{"compound": "scheelite ZrGeO4", "system": "+1.5% biaxial strain in the (001) plane", "method": "HSE", "strain perpendicular to the (001) plane [%]": -1.264}